Simulation summary

r2SCAN run on AlAs:C (F-43m, [C] = 1.4×10²¹ cm⁻³, 6.25% of the Al sublattice), periodic dopants in charge state q = 0, undoped lattice parameters from r2SCAN, w/o SOC (remark: not checked against measurements) finished: share of the conduction band edge on C = 7.4 %, spin splitting of the conduction band edge (minority minus majority) = 0.041 eV